First-principles data

## Fr2IF (P4/nmm)
hybrid DFT (HSE06) results
calculated band gap: 4.66 eV

## Ba2AuP (R-3m)
r²SCAN+rVV10 results
bulk modulus B: 30 GPa

## ScTiAg4 (P4/mmm)
DFT (r2SCAN) results
volume: 17.7 Å^3/atom

## RbLaO₂ (P6₃/mmc, hexagonal)
DFT (r2SCAN) results
La–O nearest-neighbor distance: 2.46 Å
Rb–O nearest-neighbor distance: 2.99 Å

## UFe₂Al₁₀ (Cmcm, orthorhombic)
DFT (r2SCAN) results
mean net atomic charge of U from Bader analysis: 1.10 e
mean net atomic charge of Fe from Bader analysis: -3.51 e
mean net atomic charge of Al from Bader analysis: 0.59 e

## InGaSn (I4mm, tetragonal)
DFT (r2SCAN) results
optical dielectric constant (real part, 633 nm): -47
ε2 at 633 nm: 21

## Ti₄InC₃ (P6₃/mmc, hexagonal)
DFT (r2SCAN) results
unscreened Drude plasma energy: 2.96 eV
minimum unscreened ħω_p over polarizations: 1.68 eV
lowest plasmon frequency: 11.96 eV
αs (opaque sample): 48 %
T_vis of a 10 nm film: 23 %
width of the energy range where the principal components of Re ε differ in sign: 0.00 eV

## pyrochlore Lu₂Ir₂O₇
DFT (r2SCAN) results
total spin moment (SOC included): 1.36 μB per formula unit

## La2InGa2 (P4/mbm)
DFT (r2SCAN) results
unscreened Drude plasma energy: 2.71 eV
lowest plasmon frequency: 12.38 eV
−ε′/ε″ (633 nm): 0.04
αs (opaque sample): 42 %
T_vis of a 10 nm film: 20 %
width of the energy range where the principal components of Re ε differ in sign: 0.00 eV

## K₂BrClF₈ (Immm, orthorhombic)
DFT (r2SCAN) results
energy above the convex hull: 26 meV per atom
cohesive energy Ec: 2.57 eV per atom
density: 3.02 g cm⁻³

## TiMo3 (Fm-3m)
DFT (r2SCAN) results
single-crystal elastic constant C11: 371 GPa
single-crystal elastic constant C12: 159 GPa
single-crystal elastic constant C44: 50.8 GPa

## SrCoO₃ (C2/c, monoclinic)
r²SCAN+U results
∂Eg/∂p: -6.6 meV/GPa
calculated ∂Eg/∂(ln V): 0.63 eV
calculated slope of the minimum direct gap vs. ln(V/V0): 0.62 eV
d(log moment)/d(log volume): 0.57
inverse volume compressibility: 96.1 GPa

## MnAl₂ (Pnma, orthorhombic)
DFT (r2SCAN) results
mean net atomic charge of Mn from Bader analysis: -0.87 e
mean net atomic charge of Al from Bader analysis: 0.43 e

## ZnNi3B4O10 (P1)
r²SCAN+U results
largest on-site spin moment (sphere-integrated): 1.72 Bohr magnetons

## C18H24CuN2O16S2 (P-1)
r²SCAN+rVV10 results
calculated band gap: 1.65 eV

## Ba₂CaF₆ (Immm, orthorhombic)
DFT (r2SCAN) results
∂Eg/∂p: 58.3 meV/GPa
calculated ∂Eg/∂(ln V): -3.93 eV
calculated slope of the minimum direct gap vs. ln(V/V0): -3.74 eV
inverse volume compressibility: 67.5 GPa